Computed values

| Compound | Space group | Case | Functional | Remark | Result |
|---|---|---|---|---|---|
| bare α-quartz SiO2(0001), closed by siloxane bridges | - | band of the Hf-N stretch of N bonded to two C and Hf (mixed with the torsion of CH3 bonded to C; one mode per cell) at the reacting site after the step Hf(NEtMe)4 → Hf(NEtMe)3* + NEtMe*, 1.4 nm² cell | r²SCAN+rVV10 | not checked against measurements; the product may have lower forms | infrared intensity (per cell, field normal to the surface) 5.6 km/mol |
| Cl at the coherent interface of Ir(111) with Ru(0001) | - | one solute atom per 0.77 nm², matched at 1:1 surface cells, rotated by 0°, Ru strained by 0.5% and 0.5% | PBEsol | not checked against measurements; an idealized interface, with no sites tried inside the Ru | segregation energy from a substitutional site in bulk Ir (negative if bound) (most stable site) -0.67 eV |
| gaseous IrO | - | name: iridium monoxide | CCSD(T)//ωB97X-D3(BJ) | not checked against measurements; includes a large, rough spin-orbit shift; a ground state's spin is unsure | vertical electron affinity 2.18 eV; adiabatic electron affinity 2.19 eV |
| monoclinic (P21/c) HfO2 with Y on 12.5% of the cation sites and compensating vacancies on 3.12% of the O sites | - | clamped to the polar phase's (001) plane at 0% biaxial strain, in its own lowest orientation, one quasi-random Hf28Y4O62 cell | PBEsol | not checked against measurements | mean static permittivity (at fixed strain) 17.9; static permittivity normal to the film (at fixed strain, with its long axis along the film's normal and its twofold axis in the film's plane) 15.7; mean optical permittivity 4.83; lowest principal static permittivity (at fixed strain) 15.5; middle principal static permittivity (at fixed strain) 18.8; highest principal static permittivity (at fixed strain) 19.5 |
| water attack facilitated by H3PO4(aq) on the SiN_x model cluster Si(NH2)3-N(SiH3)2 with rupture of the Si–N bond | - | 3 added explicit waters, c(etchant) = 1 mol/L, along the associative path | ωB97M-V/SMD//B3LYP-D4 | this method missed its lab check | Gibbs energy of the reactant complex relative to the separated reactants (25 °C) 1.5 kJ/mol; Gibbs energy of the first transition state relative to the separated reactants (Si-O forms, 25 °C) 10.6 kJ/mol; Gibbs energy of the first intermediate relative to the separated reactants (adduct, 25 °C) -8.5 kJ/mol; Gibbs energy of the second transition state relative to the separated reactants (2 H transfers, 25 °C) -0.7 kJ/mol; Gibbs energy of the second intermediate relative to the separated reactants (adduct, 25 °C) -58.6 kJ/mol; Gibbs energy of the third intermediate relative to the separated reactants (adduct, 25 °C) -37.4 kJ/mol |
| 180° (010) wall between ferroelectric domains of Pca21 orthorhombic Zr0.806Ti0.194O2 | - | wall without reversal of the tetragonal pattern, polar layer facing polar layer, one random supercell of 216 sites | HSE06 on r²SCAN+rVV10 geometries | not checked against measurements; the walls aren't all flat | wall energy 30 mJ/m² |
| 4H-SiC | P63mc | silicon-on-carbon antisite neighboring a carbon vacancy (SiC–VC), 4H polytype, charge +1, spin 1/2, on the quasi-cubic site of C and the quasi-cubic site of C, about C1 symmetry, nucleus: Si with 3 C at 1.84 to 1.88 Å, with the most spin | r²SCAN on HSE06 geometries | the isotropic part lacks core polarization | isotropic ²⁹Si hyperfine coupling a -154 MHz; axial ²⁹Si hyperfine coupling b (A∥ = a + 2b) -25.1 MHz |
| non-crystalline Al2O3 | - | one Ar atom, TS for passage through one cell's bottleneck, a ring of 6 Al and 6 O, centre 0.88 Å from the closest atom of the undisturbed matrix, closest approach of Ar to Al 2.22 Å | r²SCAN+rVV10 | a learned potential made the glass; bonds of the glass change; a lower path may be missing | Bader charge of Ar -0.06 e; largest displacement of an atom of the glass 1.66 Å; strain energy of the glass 3.81 eV |
| ZrC | Fm-3m | slip by 1/6[-1-12] on the (111) plane | LDA on r²SCAN geometries | not checked against measurements | fault energy after the whole slip (relaxed only along the normal) 2862 mJ/m² |
| (Be, Ge)-codoped w-AlN with Be on 16.7% and Ge on 16.7% of cation sites | - | zero external stress, random alloy modelled by one Al32Be8Ge8N48 SQS | PBEsol | not checked against measurements | lattice constant a 3.073 Å; lattice constant c 4.943 Å |
| low-density a-InGaZnO4 (ρ = 4.75 g/cm³) | - | O atom (bonded to 1 In and 2 Ga; 3.95 Å from the defect) at interstitial H (charge +1; as a hydroxyl; nearest metals Zn at 2.4 Å, In at 2.5 Å, Zn at 2.8 Å, Zn at 2.9 Å and Ga at 3.2 Å) | r2SCAN | not checked against measurements; a learned potential made the glass; includes a lasting rearrangement of the glass; without the cell's charged background, about 0.2 eV higher per unit of positive charge; with the core hole its sign may differ | initial-state O 1s binding-energy shift (relative to its element's mean in the defect-free film) 0.30 eV; initial-state O 1s binding-energy shift (relative to the same atom without the defect) -0.03 eV |
| one extra H2O molecule (intact or dissociated into two OH groups) in amorphous In-Ga-Zn-O (In:Ga:Zn = 2:3:1) | - | charge 0, as a whole molecule, with O bonded to In at 2.26 Å | r2SCAN | a learned potential made the glass | highest harmonic wavenumber of the defect's atoms, with the host held 3278 cm-1; Bader charge of that O -1.29 e |
| freestanding (-111)-oriented monoclinic Hf0.5Zr0.5O2 (P21/c) thin film with a thickness of 6 cation layers | - | Hf and Zr in alternate planes, bare, doped with 1 Ti for Hf per 44 Å² cell, dopants in the middle layers | r²SCAN on r²SCAN+rVV10 geometries | not checked against measurements | solution energy (taking up rutile TiO2 and giving off monoclinic HfO2) 0.339 eV per Ti; magnitude of the change on doping in the vacuum-level step 0.10 eV |
| F2 adsorbed on β-Si3N4(0001) with 6.0 OH and 6.0 NH per nm² | - | coverage 0.67 per nm², intact | rev-vdW-DF2//r²SCAN+rVV10 | not checked against measurements; the surface is metastable, as it has a lower form; at best metastable, as a reacted form is lower in r2SCAN+rVV10 | adsorption energy (negative if bound) -0.17 eV |
| bare W(110) slab | - | reaction EtI → C2H4* + I* + H* (in which further bonds part too; EtI = iodoethane), slab cell with a surface area of 1.13 nm² | RPBE//r²SCAN+rVV10 | r2SCAN+rVV10 missed its lab check on barriers; a structure isn't fully relaxed | activation barrier (from the adsorbed state) 0.34 eV; transition-state energy (relative to the separated reactants) -0.14 eV |
| the transition state of the gas-phase reaction Ru(C6H6) + Si(OH)(NH2)3 → RuH(OSi(NH2)3)(C6H6) | - | singlet path; second reactant: a molecular model of a silanol on nitride; surface modeled: silicon nitride | ωB97X-D3(BJ) | another of the model's groups binds in the highest saddle, which may lie too low | magnitude of the imaginary frequency 1150 cm-1; Ru-N distance (additional bond between the two reactants) 2.19 Å; Ru-N Mayer bond order (additional bond between the two reactants) 0.42; total Hirshfeld charge on the first reactant's atoms 0.06 e |
| anatase TiO2 with 4 interstitial H and 1 Ti vacancy in 16 formula units | - | minimum-energy configuration among those examined, at zero applied stress | PBEsol | the same calculation in r2SCAN+rVV10 missed its lab check; these methods wrongly put other TiO2 phases below rutile | energy relative to the rutile phase -58.7 meV per formula unit |
| AlH(CH3)2(ads) on (Al,Ni)-terminated NiAl(110) with CO(ads) already present at 8.5 nm⁻² | - | lateral cell area: 0.94 nm² | r²SCAN+rVV10//rev-vdW-DF2 | the same calculation in rev-vdW-DF2 missed its lab check on clean surfaces | adsorption energy (negative if bound) -1.02 eV |
| (Zn, Ti)-codoped w-GaN with Zn on 16.7% and Ti on 16.7% of cation sites | - | (0001) thin film under 0% biaxial strain, one quasirandom Ga32Zn8Ti8N48 supercell | r²SCAN+rVV10 | not checked against measurements | lattice constant a 3.209 Å; lattice constant c 5.182 Å |
| Ir(111)/Si-terminated 3C-SiC(111) coincidence interface containing Th | - | 1 solute per 0.77 nm², 4:3 surface unit cell match, twist angle 30°, SiC strain 1.9% and 1.9% | r2SCAN | this method missed its lab check; an idealized interface, with no sites tried inside the SiC; the conductor would break within itself first; includes a transfer of charge that parted faces wouldn't have | Rice-Wang change in the work of separation per solute atom (negative if embrittling) (solute on the SiC fracture surface) 0.45 eV; change in the work of separation per area (solute on the SiC fracture surface) 0.09 J/m² |
| attack of two HF molecules in water that cleaves the Si–O bond of Si(OSiH3)3-OH (a molecular model of SiO2) | - | 3 extra explicit H2O, [preassociated etchant] = 1 M, associative mechanism | PBE0-D3(BJ)/SMD//B3LYP-D4 | this method missed its lab check | Gibbs energy of the reactant complex relative to the separated reactants (25 °C) 23.5 kJ/mol; Gibbs energy of the first transition state relative to the separated reactants (Si-F forms, 25 °C) 70.7 kJ/mol; Gibbs energy of the first intermediate relative to the separated reactants (adduct, 25 °C) 53.8 kJ/mol; Gibbs energy of the second transition state relative to the separated reactants (2 H transfers, 25 °C) 54.2 kJ/mol; Gibbs energy of the second intermediate relative to the separated reactants (adduct, 25 °C) 38.6 kJ/mol; Gibbs energy of the third transition state relative to the separated reactants (Si-O breaks, 25 °C) 50.7 kJ/mol |
| TaN | P-6m2 | freestanding 0.43-nm-thick (0001)-oriented thin film, 3-atomic-layer slab with two Ta-terminated surfaces | PBEsol on rescaled r²SCAN geometries | not checked against measurements | excess energy over the bulk crystal (0 K, surplus atoms referred to Ta metal) 1.037 eV/atom; excess energy per nominal surface area (0 K, surplus atoms referred to Ta metal) 3.37 J/m² |
| isolated neutral He–Ga atom pair | - | most stable electronic state found, E = 0 for the dissociated atoms | scalar-relativistic MP2 | not checked against measurements | interaction energy (1.3 Å apart) 4.039 eV; interaction energy (1.4 Å apart) 2.881 eV; interaction energy (1.5 Å apart) 2.094 eV; interaction energy (1.6 Å apart) 1.542 eV; interaction energy (1.8 Å apart) 0.847 eV; interaction energy (2 Å apart) 0.460 eV |
| monoclinic (P21/c) Hf0.5Zr0.5O2 with Sr on 3.12% of the cation sites and compensating vacancies on 1.56% of the O sites | - | clamped to the polar phase's (111) plane at -1% biaxial strain, in its own lowest orientation, one quasi-random Zr16Hf15SrO63 cell | PBEsol | not checked against measurements; the monoclinic phase is strongly distorted | shortest edge of the pseudocubic cell 5.066 Å; middle edge of the pseudocubic cell 5.164 Å; longest edge of the pseudocubic cell 5.375 Å |